DFT results

As measured, V2O5 (Pmmn) has a bulk modulus of 50 GPa.
Task: estimate the r2SCAN+U+rVV10 result for alpha-vanadium pentoxide in Pmmn.
Answer: incompressibility 79 GPa

Q: What does strained cells' stresses (r2SCAN) give for Cu₃TaPo₄ in P4̄3m (temperature: 600, bands: hse06, carriers: electrons, doping: 19)?
A: The P-wave modulus (AMSET input) is 58 GPa.

Q: What does r²SCAN give for NaNb2O4F2 in P3221?
A: The volume per atom is 13.6 Å^3/atom.

Q: What does HSE06 give for ruthenium titanium germanide (Ru₂TiGe) in Fm3̄m?
A: The theoretical direct band gap is 0.91 eV.

Task: estimate the r²SCAN result for Be2B2O5 in Imm2 (temperature: 300).
Answer: maximum directional lattice thermal conductivity at room temperature from the Boltzmann transport equation with r2SCAN 144.42 W/(m·K), average lattice thermal conductivity κL at room temperature without isotope scattering (Boltzmann transport equation, r2SCAN) 82.33 W/(m·K), r2SCAN BTE 4ph share of heat-carrying phonon scattering at room temperature 3.0 %, κ-weighted median phonon MFP (r2SCAN, BTE, 300 K) 71.2 nm, lattice thermal conductivity along the a axis at room temperature from the Boltzmann transport equation with r2SCAN 46.08 W/(m·K) and component of the lattice thermal conductivity tensor along b at room temperature (DFT-r2SCAN, BTE) 144.42 W/(m·K)

Task: estimate the r2SCAN+rVV10 result for bismuth antimonide (Bi₂Sb) in Imma.
Answer: majority-minus-minority spin polarisation of the current 0.00 %, Fermi velocity (RMS average) 9.69 10⁵ m/s, min. plasma freq. over all directions 1.54 eV, resistivity–MFP product 72.6 10⁻¹⁶ Ω m², ρ × λ (best axis) 35.9 10⁻¹⁶ Ω m² and ρλ along the worst axis 151.4 10⁻¹⁶ Ω m²

Task: estimate the r²SCAN result for SrCa3Si8 in P-3m1.
Answer: theoretical energy band gap 0.00 eV

Task: estimate the HSE06 result for copper titanium selenide (Cu₂TiSe₃) in C2/m.
Answer: enthalpy of formation -0.79 eV/atom

Q: What does r²SCAN give for Ti₂Ni₂YLa₃O₁₂ in P1̄?
A: The maximum local magnetic moment is 1.59 μ_B, the μ0M is 0.00 T and the energy advantage of parallel spin alignment over the best alternative arrangement is -83 meV per magnetic atom.

Q: What does ensemble Monte Carlo (on r2SCAN's valleys corrected by HSE06) give for MgCd3Se4 in P-43m (bands: hse06, direction: fastest, kelvin: 300, field: 100, length: 50)?
A: The peak electron drift velocity is 1.73 10⁷ cm/s, the electron drift velocity at 100 kV/cm is 0.96 10⁷ cm/s and the average electron velocity over the first 50 nm at 100 kV/cm is 3.00 10⁷ cm/s.

Task: estimate the r²SCAN result for yttrium niobium oxide (YNb₃O₆) in P6₃22.
Answer: theoretical direct band gap 1.67 eV

Task: estimate the r2SCAN+rVV10 result for WTiZnLiO₆ in R3.
Answer: volumetric mass density 6.52 g/cm³ and total density of states (TDOS) at EF 0.292 per eV per atom